Calculated properties

DD-r²SCANH run on MgP2 (space group #96), Sb_P (site 1 of 2), 1 in 32 finished: theoretical widest gap near the Fermi level = 2.177 eV, theoretical gap between filled and empty levels = 2.177 eV